NbS in I41md | LDA | bulk modulus 209 GPa
D022 NbAl₃, -1% isotropic strain within the (110) plane | PBEsol | volume 15 Å³/atom
MnPd₂Ni in P4/mmm | PET-OMat-S (machine-learned potential) (remark: not the ground state) | elastic constant C44 85.90 GPa | Poisson's ratio (Hill average) 0.309 | longitudinal speed of sound in a polycrystal 4.239 km/s | transverse speed of sound in a polycrystal 2.228 km/s | elastic Debye temperature 307.3 K
CaYSe₂ in R-3m, +4.5% isotropic strain within the (0001) plane | PBEsol | density of states within about 0.2 eV of the Fermi level 0.427 states/eV per atom | mean Fermi velocity 5.619 10⁵ m/s | energy relative to the unstrained cell 29.54 meV/atom | mean in-plane stress, positive in tension 4.301 GPa